Q: What does r²SCAN with HSE06 band edges give for interstitial Ti in CaF2 [Fm-3m] (remark: a lower state may be missing; less sure for a partly filled d or f shell; an unsure finite-size correction; the host's gap may be too narrow)?
A: The double donor level (+/2+) above E_v is 7.52 eV and the double donor level (+/2+) below E_c is 1.92 eV.